AgAuAl2S4 (I-4) / rSCAN (remark: doubtful: the cell and its end members may not have kept one structure) / enthalpy of mixing ΔH$_{mix}$ from the I$\bar{4}$2d end members AgAlS$_{2}$ and AuAlS$_{2}$: -0.733 meV/atom